DFT results

| Formula | Case | Method | Remark | Result |
|---|---|---|---|---|
| H-transfer step from adsorbed CHC(C)O to the Ru(10-15) surface, CHC(C)O* → CC(C)O* + H* | - | r2SCAN+rVV10//rev-vdW-DF2 | not checked against measurements | surface reaction energy ΔE, each adsorbate in its own cell -0.03 eV |
| the gas-phase dissociation SiFBrI → SiFI + Br | - | r2SCAN-D4//ωB97X-D3(BJ) | not checked against measurements | bond dissociation energy at 0 K 2.48 eV |
| SiCl2OCH(CH3)2(a) → SiClOCH(CH3)2(a) + Cl(a) step on the C49-TiSi2(021) slab terminated by Si (bulk cell with a < c < b) | - | RPBE//rev-vdW-DF2 | not checked against measurements | surface reaction energy ΔE, each adsorbate in its own cell -0.50 eV |
| 4H-SiC | B_C, on the quasi-cubic site of C, net spin 1 μB at charge 0 and 0 μB at charge -1 | HISS | such values missed their lab check | vertical emission energy for radiative capture of an electron by the defect in charge state 0 2.34 eV; E_opt (vertical), electron photoionization to the conduction band from charge -1 3.31 eV; vertical PL energy, valence band hole captured by the defect at q = -1 0.37 eV; vertical hole photoionization energy of the defect in charge state 0 1.34 eV |